Calculated properties

| crystal | space group | system | theory | result | measured |
|---|---|---|---|---|---|
| CaMgLa2O5 | Immm, no. 71 | - | r2SCAN | crystallographic density Dx 5.288 g/cm3; mean nearest-neighbour distance 2.248 Å; cell length a 3.809 Å; b-axis lattice constant 5.896 Å; lattice parameter c 11.81 Å; average distance from the Ca site to its 10 nearest neighbors 2.913 Å | - |
| MgCaSTe | Amm2 | - | PBEsol | crystallographic density Dx 3.593 g/cm3; mean nearest-neighbour distance 2.627 Å; cell length a 5.517 Å; b-axis lattice constant 5.990 Å; lattice parameter c 6.266 Å; average distance from the Ca site to its 6 nearest neighbors 2.962 Å | - |
| V2Se5 | Pmmn, no. 59 | - | r2SCAN+D3(BJ) | crystallographic density Dx 4.166 g/cm3; mean nearest-neighbour distance 2.256 Å; cell length a 4.446 Å; b-axis lattice constant 14.59 Å; lattice parameter c 6.106 Å; mean first-shell distance at the Se site 2.390 Å | - |
| trinickel boride | I-42m, no. 121 | - | PBEsol | crystallographic density Dx 8.615 g/cm3; mean nearest-neighbour distance 2.072 Å; cell length a 8.323 Å; lattice parameter c 4.160 Å; mean first-shell distance at the Ni site 2.434 Å | Ni3B (Pnma): density 8.17 g/cm³ (298 K) |
| PdAuIn | Imma, no. 74 | - | r2SCAN | crystallographic density Dx 11.11 g/cm3; mean nearest-neighbour distance 2.762 Å; cell length a 5.734 Å; b-axis lattice constant 7.339 Å; lattice parameter c 5.941 Å; average distance from the Pd site to its 10 nearest neighbors 2.783 Å | - |
| Nb3P2 | P4/mbm, no. 127 | - | r2SCAN | crystallographic density Dx 7.322 g/cm3; mean nearest-neighbour distance 2.574 Å; cell length a 6.725 Å; lattice parameter c 3.416 Å; mean first-shell distance at the P site 2.573 Å | - |
| La4RhAu2In | R-3m, no. 166 | - | r2SCAN | crystallographic density Dx 9.086 g/cm3; mean nearest-neighbour distance 3.083 Å; cell length a 5.360 Å; lattice parameter c 25.73 Å; average distance from the Au site to its 14 nearest neighbors 3.507 Å | - |
| NbAg4 | I4/m, no. 87 | - | r2SCAN | crystallographic density Dx 10.09 g/cm3; mean nearest-neighbour distance 2.858 Å; cell length a 6.409 Å; lattice parameter c 4.200 Å; average distance from the Ag site to its 12 nearest neighbors 2.902 Å | - |
| WCo4Al | F-43m, no. 216 | - | PBEsol | crystallographic density Dx 10.78 g/cm3; mean nearest-neighbour distance 2.425 Å; cell length a 6.505 Å; average distance from the Co site to its 6 nearest neighbors 2.300 Å | - |
| Ba3RuS6 | R-3c, no. 167 | - | r2SCAN | crystallographic density Dx 4.185 g/cm3; mean nearest-neighbour distance 2.625 Å; cell length a 11.07 Å; lattice parameter c 15.83 Å; average distance from the Ba site to its 8 nearest neighbors 3.172 Å | - |
| Ta5W4Co | P4/mmm | - | r2SCAN | crystallographic density Dx 17.32 g/cm3; mean nearest-neighbour distance 2.757 Å; cell length a 3.204 Å; lattice parameter c 15.87 Å; average distance from the Co site to its 8 nearest neighbors 2.706 Å | - |
| Ca3FeNb2O9 | P-3m1, no. 164 | - | r2SCAN | crystallographic density Dx 4.526 g/cm3; mean nearest-neighbour distance 2.114 Å; cell length a 5.586 Å; lattice parameter c 6.867 Å; average distance from the Ca site to its 12 nearest neighbors 2.797 Å | - |
| Cs3AsF6 | Fm-3m | - | HSE06 | crystallographic density Dx 4.218 g/cm3; mean nearest-neighbour distance 2.412 Å; cell length a 9.745 Å; average distance from the As site to its 6 nearest neighbors 2.053 Å | - |
| B2CO | I-42d | - | HSE06 | crystallographic density Dx 3.251 g/cm3; mean nearest-neighbour distance 1.584 Å; cell length a 3.692 Å; lattice parameter c 7.440 Å; average distance from the O site to its 4 nearest neighbors 1.643 Å | - |
| WRh4Al3 | I4/mmm, no. 139 | - | r2SCAN | crystallographic density Dx 10.05 g/cm3; mean nearest-neighbour distance 2.624 Å; cell length a 4.391 Å; lattice parameter c 11.59 Å; average distance from the Rh site to its 8 nearest neighbors 2.630 Å | - |
| cubic Laves phase ZrCo2 | - | (001) in-plane biaxial strain of +0.5% | r2SCAN | crystallographic density Dx 8.634 g/cm3; mean nearest-neighbour distance 2.555 Å; minimum first-shell distance around Co 2.419 Å; largest Co–ligand distance in the first coordination shell 2.430 Å; lattice strain Δd/d0 of the (001) planes -0.477 % | unstrained ZrCo2 (Fd-3m): density 8.46 g/cm³ |